First-principles data

| crystal | case | method | remark | base-10 logarithm of the unimolecular rate constant from the adsorbed state in s⁻¹ at 250 °C |
|---|---|---|---|---|
| model SiOCH: methylated a-SiO₂, 2.8 Si-CH₃ nm⁻², 1.4 OH nm⁻² | reaction O-H* + Hf(MeCp)2Me(OMe) → O-Hf(MeCp)2(OMe)* + CH4 (Hf(MeCp)2Me(OMe) = methoxo(methyl)bis(methylcyclopentadienyl)hafnium), 1.45 nm² surface unit cell, gas-phase pressure of 10 Pa | transition-state theory on ωB97M-V//r²SCAN+rVV10 | r2SCAN+rVV10 missed its lab check on sticking probabilities; one patch of a glass that a learned potential made; the slab may have a lower form; with estimated vibrations | 5.5 |